Simulation summary

HSE06 ΔSCF on r2SCAN+rVV10 geometries run on non-crystalline HfO2 carrying 6.7 OH per nm² of surface, F atom (bonded to C, and to Hf of the surface) of intact adsorbed CF2, at a coverage of 0.84/nm² (remark: its lab check passed, but had no case like this; one small patch, and a learned potential made the glass; partly dissociated, with a bond stretched by over 18%; at best metastable, as a reacted form is lower; a bond of the surface opens) finished: core-level F 1s binding energy (from the vacuum level of the adsorbate-free surface, calibrated to one measured line) = 689.65 eV
HSE run on alpha-Al2O3 (space group R-3c), Ta on Al's site, charge -3, spin 1/2, about C1 symmetry, nucleus: Al with 6 O at 1.86 to 2.07 Å, 3.59 Å from the atom with the most spin (remark: this charge is never the stable one; the isotropic part lacks core polarization) finished: principal ²⁷Al hyperfine value (smallest in size) = 11.3 MHz, principal ²⁷Al hyperfine value (middle in size) = 11.7 MHz, principal ²⁷Al hyperfine value (largest in size) = 14.1 MHz
r2SCAN ΔSCF run on low quartz (SiO2), hafnium–potassium complex (Hf_{Si}–K_{i}), charge +1, atom: O with 1 Si at 1.62 Å, 1 Hf at 1.97 Å and 1 K at 2.58 Å, 2.0 Å from the defect (remark: such values missed their lab check) finished: core-level O 1s binding-energy shift (relative to the perfect crystal) = 0.07 eV, initial-state part of the O 1s shift (relative to the perfect crystal) = 0.64 eV, final-state (screening) part of the O 1s shift (relative to the perfect crystal) = -0.57 eV
PBEsol on HSE06 geometries run on Si, bismuth–nitrogen complex (Bi_{Si}–N_{i}), charge +1, spin 1/2, about Cs symmetry, nucleus: Si with 1 N at 1.76 Å and 3 Si at 2.33 to 2.41 Å, 3.08 Å from the atom with the most spin (remark: sensitive to the k-mesh; the isotropic part lacks core polarization) finished: isotropic ²⁹Si hyperfine coupling a = -50.7 MHz, axial ²⁹Si hyperfine coupling b (A∥ = a + 2b) = -2.86 MHz
r²SCAN run on antipolar orthorhombic (Pbca) Hf0.5Zr0.5O2 with uncompensated vacancies on 1.56% of the O sites, clamped to the polar phase's (001) plane at 0% biaxial strain, in its own lowest orientation, one quasi-random Hf16Zr16O63 cell (remark: not checked against measurements) finished: energy relative to the polar Pca21 film = -13.9 meV per formula unit
RPBE on rescaled r2SCAN geometries run on hexagonal AlTi2C (space group P6_3/mmc, #194), argon trapped by the aluminum vacancy, Ar neighbors: 6 Ti + 6 Al, incl. vacancy formation energy, μ(Ar) from Ar(g), μ(Al) from elemental Al (remark: not checked against measurements) finished: solution energy (without zero-point energy) = 5.30 eV, solution energy (with zero-point energy from r2SCAN) = 5.33 eV
G0W0@ωB97X-D3(BJ)//ωB97X-D3(BJ) run on gaseous BCl3(NCMe), name: (acetonitrile)trichloroboron (remark: not checked against measurements) finished: binding energy of occupied level 10 (counted from the highest, with levels of like energy grouped) = 20.5 eV, binding energy of occupied level 11 (counted from the highest, with levels of like energy grouped) = 24.1 eV, binding energy of occupied level 12 (counted from the highest, with levels of like energy grouped) = 25.8 eV, binding energy of occupied level 13 (counted from the highest, with levels of like energy grouped) = 26.6 eV, binding energy of occupied level 14 (counted from the highest, with levels of like energy grouped) = 31.6 eV
optB88-vdW//rev-vdW-DF2 run on O2* → 2O* step on Rh(111) precovered with N,N'-dimethylacetamidinate (Me-amd) at 2.5 per nm², 1.57 nm² cell, Me-amd: N,N'-dimethylacetamidinate (remark: not checked against measurements) finished: reaction energy (each species adsorbed separately) = -2.51 eV
LDA on r2SCAN+rVV10 geometries run on a shorted capacitor of polar (Pca21) Hf0.5Zr0.5O2 (001) between Ti-ended TiN(111) electrodes, 8 cation planes thick, ordered alloy, rock-salt TiN strained to fit the film, abrupt single-domain model, polarization counted from cubic fluorite, with Nb in place of the metal of the electrode's first plane at its top interface, polarized away from the top interface (remark: the same calculation in HSE06 missed its lab check; the film became distorted at an interface) finished: electron barrier (interface that the polarization points away from) = 0.80 eV, electron barrier (interface that the polarization points toward) = 0.31 eV, hole barrier (interface that the polarization points away from) = 3.15 eV, hole barrier (interface that the polarization points toward) = 3.64 eV
CCSD(T)//ωB97X-D3(BJ) run on gas-phase ion-pair formation e⁻ + Ru(NMe2)2 → Ru(NMe2)⁻ + NMe2⁺ (rearranged) + e⁻ (remark: not checked against measurements) finished: thermochemical threshold energy at 0 K = 8.03 eV
optB88-vdW//rev-vdW-DF2 run on reaction AlH3(N(CH3)3)* → AlH2(N(CH3)3)* + H* on Al/Co-terminated CoAl(110) precovered with 3.3 CH2CHCH2 per nm², simulation cell of 0.91 nm² in the surface plane (remark: the same calculation in rev-vdW-DF2 missed its lab check on clean surfaces' barriers) finished: activation barrier from the adsorbed reactant = 0.28 eV, energy of the transition state relative to the gas-phase reactant = -2.38 eV, energy of the transition state less that on the clean surface, both relative to the gas = 0.86 eV
r²SCAN run on a-InZnO (In:Zn = 1:5), O atom (bonded to 4 Zn; 3.49 Å from the defect) at an O vacancy (charge 0; the missing O was bonded to 1 In and 3 Zn; nearest metals Zn at 1.5 Å, Zn at 2.0 Å, Zn at 2.4 Å, In at 2.5 Å and Zn at 3.1 Å) (remark: not checked against measurements; a learned potential made the glass; with the core hole its sign may differ) finished: initial-state O 1s binding-energy shift (relative to its element's mean in the defect-free film) = -0.56 eV, initial-state O 1s binding-energy shift (relative to the same atom without the defect) = 0.07 eV
GGA-PBEsol run on bare (0001)-oriented Ru, band of the skeletal bend at CH2 bonded to C and two Ru (mixed with the symmetric Ru-C stretch of CH2 bonded to C and two Ru; one mode per cell) at the reacting site after the step Et* → CH2=CH2* + H* (earlier: Et is adsorbed alone), lateral cell size 1.0 nm² (remark: not checked against measurements; the product may have lower forms) finished: infrared intensity (per cell, field normal to the surface) = 0.0 km/mol
HSE run on 4H-SiC (space group P63mc), vanadium (V, which isn't a vacancy) on Si's site next to a vacancy of C, on the hexagonal site of C and the quasi-cubic site of Si, net spin 0 μB at charge -1 and 1 μB at charge -2, in a metastable form at charge -1 (remark: may be a broken-symmetry spin state; a lower electronic state was found; from an extrapolated curve; such barriers missed their lab check, and real ones can be far lower) finished: classical capture barrier from the configuration-coordinate curves (hole capture at charge -2) = 2.27 eV
r2SCAN ΔSCF on r2SCAN+rVV10 geometries run on bare θ-TaN(0001), ending in Ta, surface Ta atom (bonded to H and 3 N; level with the adsorbate-free surface's top heavy atom; one of 3 alike) beside reacted iPrOH (split into C3H7O (on Ta) and H (on Ta)), coverage 1.12 per nm² (remark: its lab check passed, but had no case like this; the surface is metastable, as it has a lower form; other products may be lower) finished: core-level Ta 4f7/2 binding-energy shift (relative to the substrate's own line) = -0.85 eV, initial-state part of the Ta 4f7/2 shift (relative to the substrate's own line) = -0.42 eV, final-state (screening) part of the Ta 4f7/2 shift (relative to the substrate's own line) = -0.43 eV
RPBE//rev-vdW-DF2 run on the reaction Hf(HCl)(NH)Cl3* → Hf(NH)Cl3* + HCl* on Hf/N-terminated HfN(100) (remark: freeing the products takes more than this barrier; only an estimate, as no saddle converged; a reactant or product has no intact minimum) finished: activation barrier from the adsorbed reactant = 0.06 eV
r2SCAN+rVV10 with HSE06 band edges run on tetragonal ZnMgSe2 (space group P-4m2, #115), substitutional calcium impurity at the magnesium site (CaMg), ordered alloy, under the most favorable growth conditions for the defect, Δμ_Ca = -4.58 eV and Δμ_Mg = -2.88 eV relative to the elemental phases (remark: not checked against measurements) finished: formation energy with Fermi level at valence band top (charge +2) = 1.41 eV, formation energy with Fermi level at valence band top (charge +1) = 1.97 eV, formation energy with Fermi level at valence band top (charge 0) = 1.08 eV, formation energy with Fermi level in mid gap = 1.08 eV
r²SCAN run on BP (F-43m) with a substitutional carbon concentration of 2.7×10²¹ cm⁻³ (6.25% of the boron sublattice), periodic dopants in the neutral charge state, lattice vectors of the r2SCAN-relaxed undoped host, spin-orbit effects omitted (remark: not checked against measurements) finished: Fermi level above the conduction band edge (undoped host with as many electrons in jellium) = 0.469 eV
harmonic transition-state theory on r2SCAN+rVV10//rev-vdW-DF2 run on AlI3* → AlI2* + I* over Al/Ni-terminated NiAl(110) carrying 2.4 dmap/nm², 1.64 nm² cell, dmap: 1-dimethylamino-2-propoxide (remark: the same calculation in rev-vdW-DF2 missed its lab check on clean surfaces' barriers; it may split as it lands; the layer has a lower arrangement that the search missed; the saddle has no imaginary mode on a rigid slab; may be too fast, as any rise to the separated fragments isn't counted) finished: log10 of the forward rate constant in s⁻¹ (200 °C) = 7.9, log10 of the forward rate constant in s⁻¹ (300 °C) = 8.7, log10 of the forward rate constant in s⁻¹ (400 °C) = 9.2
r²SCAN run on HfC (space group Fm-3m), (111) surface, 16.1 Å slab, relaxed in the 1×1 cell, cut between atomic planes 1.34 Å apart, with Hf outermost on one side and C on the other, on the side cut with Hf outermost, for the outermost Hf atom (remark: r2SCAN probably overstates the clean faces' magnetism; may depend on the slab's thickness) finished: outward displacement from the bulk site = -0.12 Å, lateral displacement from the bulk site = 0.00 Å, Bader charge = 1.25 e, shortest Hf-C distance = 2.217 Å, atomic magnetic moment = 0.70 μB
r²SCAN run on a-GaZnO (Ga:Zn = 5:1), O atom (bonded to 2 Ga and 1 Zn; 3.19 Å from the defect) at interstitial H (charge -1; as H on metal; nearest metals Zn at 1.6 Å, Ga at 1.7 Å, Ga at 3.0 Å, Ga at 3.1 Å and Ga at 3.6 Å) (remark: not checked against measurements; a learned potential made the glass; usually not the lowest form at this charge; without the cell's charged background, about 0.2 eV higher per unit of positive charge; with the core hole its sign may differ) finished: initial-state O 1s binding-energy shift (relative to its element's mean in the defect-free film) = -0.52 eV, initial-state O 1s binding-energy shift (relative to the same atom without the defect) = 0.00 eV
transition-state theory with Eckart tunneling on PBE0-D3(BJ)//ωB97X-D3(BJ) run on gas-phase protolysis of the aluminum complex Al(CH3CH(CH3)O)(CH3)I by HI to give Al(CH3CH(CH3)O)I2 + CH4 (remark: the same calculation in ωB97M-V missed its lab check on rates) finished: log10 of the rate constant in cm³ molecule⁻¹ s⁻¹ (100 °C, high-pressure limit) = -16.0, log10 of the rate constant in cm³ molecule⁻¹ s⁻¹ (200 °C, high-pressure limit) = -15.7, log10 of the rate constant in cm³ molecule⁻¹ s⁻¹ (300 °C, high-pressure limit) = -15.4, log10 of the rate constant in cm³ molecule⁻¹ s⁻¹ (400 °C, high-pressure limit) = -15.1
r²SCAN run on a-InGaO (In:Ga = 1:2), O atom (bonded to 1 In and 2 Ga at 1.86 to 2.13 Å), pristine structure from quench run 4 (remark: such values missed their lab check; a learned potential made the glass; the sign means little, as η is near 1) finished: quadrupole coupling C_Q of ¹⁷O = -3.57 MHz, field-gradient asymmetry η = 0.90
PW6B95-D3(BJ)//ωB97X-D3(BJ) run on the reactant complex of the gas-phase protolysis Ta(CH3O)3F2 + CH3OH → Ta(CH3O)4F + HF, singlet (remark: not checked against measurements) finished: enthalpy at 298 K relative to the separated reactants = -69.2 kJ/mol